Simulation summary

Crystal & Symmetry & System & Theory & Result \\
\hline
Au$_6$Sn$_2$Bi$_3$Sb & Amm2 & - & r2SCAN+SOC & density of states within about 0.4 eV of the Fermi level 0.413 states/eV per atom \\
ScZr$_3$Sb$_2$P$_2$ & Cm & - & BEEF-vdW & density of states within about 0.4 eV of the Fermi level 0.492 states/eV per atom \\
TaAu$_4$ & C2/m & substitutional Ag on the Au site (AgAu) (site 2 of 2), substitution level 1/24 & hybrid DFT (HSE06) & density of states within about 0.4 eV of the Fermi level 0.491 states/eV per atom \\
full-Heusler VCo$_2$Ga & - & - & DFT (r2SCAN) & density of states within about 0.4 eV of the Fermi level 0.364 states/eV per atom; largest spin moment on one atom 1.113 μB \\
MgSc$_2$Sn & P4/mmm & substitutional Al on the Sn site (AlSn), substitution level 1/8 & DFT (PBEsol) & density of states within about 0.4 eV of the Fermi level 0.932 states/eV per atom \\
YSc6Se7S & P1 & close pair & hybrid DFT (HSE06) & density of states within about 0.4 eV of the Fermi level 0.339 states/eV per atom \\
SrPd2Al & R-3m & Ca substituting for Sr, 1 in 8 & DFT (r2SCAN) & density of states within about 0.4 eV of the Fermi level 0.415 states/eV per atom \\
ScZrCu$_{10}$ & Pmmm & neutral Cu vacancy (VCu) (site 1 of 5), 24-atom host supercell & DFT (PBEsol) & density of states within about 0.4 eV of the Fermi level 0.634 states/eV per atom \\
Ti$_6$MnIn$_2$ & P-62m & substitutional Hg on the In site (HgIn), substitution level 1/6 & r2SCAN-L & density of states within about 0.4 eV of the Fermi level 1.171 states/eV per atom \\
C15 Laves phase TaV$_2$ & - & substitutional Sc on the vanadium site (Sc$_{V}$), substitution level 1/16 & BEEF-vdW & density of states within about 0.4 eV of the Fermi level 1.349 states/eV per atom \\
Hf$_2$Ir$_5$Pt & Pbam & neutral H interstitial (H$_{i}$), 32-atom host supercell & DFT (r2SCAN) & density of states within about 0.4 eV of the Fermi level 0.481 states/eV per atom \\
Fe$_9$CoPt$_2$ & P4/mmm & substitutional Ag on the Fe site (AgFe) (site 3 of 4), substitution level 1/18 & TM & density of states within about 0.4 eV of the Fermi level 0.681 states/eV per atom; spin polarisation near the Fermi level -44.09 %; net spin moment of the cell 51.13 μB; largest spin moment on one atom 2.899 μB \\